We ran DD-RSH-CAM on germanium-site scandium in ordered GeSe0.75S0.25 in P-1 (ordered alloy, 2i site coordinated by 1 S and 2 Se, mean distance 2.53 Å) and found that its shortest Sc–S separation, defect charge +1 is 2.51 Å, its Δr(Sc) from the lattice site, q = +1 is 0.32 Å, its shortest Sc–S separation, defect charge 0 is 2.51 Å and its Δr(Sc) from the lattice site, q = 0 is 0.34 Å.